{"compound": "additional O atom in a-TiN", "system": "in one cell, at the most stable site, with nearby atoms Ti 1.91, Ti 1.95, Ti 2.31 Å away, without zero-point energy", "method": "PBEsol on rescaled r²SCAN geometries", "remark": "not checked against measurements; a most stable site has a host atom moved to another place, and a lower one may have been missed; a learned potential made the glass", "solution energy at the most stable site (per atom, from triplet O2 gas) [eV]": -4.80}
{"compound": "gaseous Ta(OH)2", "system": "name: dihydroxotantalum", "method": "ωB97M-V//ωB97X-D3(BJ)", "remark": "a ground state's spin is unsure", "ground-state spin multiplicity": 2}
{"compound": "clean TiN(100)", "system": "inhibitor layer of butanoic acid (bound by nPrCOOH → C4H7O2* + ½ H2), 1.78 nm² cell, 0.6 molecules per nm²", "method": "r²SCAN+rVV10", "remark": "its electronic state is in doubt", "work function [eV]": 2.82}
{"compound": "a single O adatom on Ni(111)", "method": "RPBE", "remark": "not checked against measurements", "adsorption energy from the free atom (negative if bound) [eV]": -5.006}